Simulation summary

PET-OMat-S (machine-learned potential) run on ordered Sn0.5Si1.5GeC (No. 8) (remark: without LO-TO splitting) finished: maximum zone-center phonon frequency (no LO-TO splitting) = 735 1/cm
GFN1-xTB (tight binding) run on ordered InP0.5As0.5 (No. 166) finished: lowest ω_opt(Γ) (< 0 if imaginary) = 130.1 1/cm